First-principles data

formula  theory  remark  effective work function [eV]
crystalline Mo3ZrN4 on amorphous HfO2 with 2 O/nm² between them  DFT (r2SCAN)  a learned potential made the glass; this method failed its lab check  4.261
Al2O3 with a Cr3Ru overlayer  DFT (r2SCAN)  a learned potential made the glass; this method failed a lab check: effective work function on HfO₂  4.141
ZrO2 with a Ti3Ta overlayer  DFT (r2SCAN)  a learned potential made the glass; this method failed a lab check: effective work function on HfO₂  3.768
HfO2 with a crystalline Re3Zn overlayer, interfacial oxygen 2 nm⁻²  DFT (r2SCAN)  a learned potential made the glass; this method failed its lab check  4.432
Al2O3 with a crystalline HfNb overlayer, interfacial oxygen 7 nm⁻²  DFT (r2SCAN)  a learned potential made the glass; this method failed its lab check  3.567
crystalline Hf3TiN4 on amorphous ZrO2 with 4.5 O/nm² between them  DFT (r2SCAN)  a learned potential made the glass; this method failed its lab check  3.919
crystalline IrRu on amorphous Al2O3 with 7 O/nm² between them  DFT (r2SCAN)  a learned potential made the glass; this method failed its lab check  6.327
ZrO2 with a crystalline Mo3Cu overlayer, interfacial oxygen 4.5 nm⁻²  DFT (r2SCAN)  a learned potential made the glass; this method failed its lab check  4.180
crystalline AuPt on amorphous Al2O3 with 2 O/nm² between them  DFT (r2SCAN)  a learned potential made the glass; this method failed its lab check  5.879
Al2O3 with a largely disordered MgSr overlayer, interfacial oxygen 7 nm⁻²  DFT (r2SCAN)  a learned potential made the glass; this method failed its lab check  3.180
HfO2 with a NiTa overlayer  DFT (r2SCAN)  a learned potential made the glass; this method failed a lab check: effective work function on HfO₂  3.869
Al2O3 with a crystalline Hf3AlN4 overlayer, interfacial oxygen 7 nm⁻²  DFT (r2SCAN)  a learned potential made the glass; this method failed its lab check  4.218
Al2O3 with a crystalline W3YC4 overlayer, interfacial oxygen 4.5 nm⁻²  DFT (r2SCAN)  a learned potential made the glass; this method failed its lab check  4.134
HfO2 with a crystalline V3AlN4 overlayer, interfacial oxygen 7 nm⁻²  DFT (r2SCAN)  a learned potential made the glass; this method failed its lab check  4.073
ZrO2 with a CoPb overlayer  DFT (r2SCAN)  a learned potential made the glass; this method failed a lab check: effective work function on HfO₂  4.168
crystalline Nb3Mo on amorphous HfO2 with 4.5 O/nm² between them  DFT (r2SCAN)  a learned potential made the glass; this method failed its lab check  4.048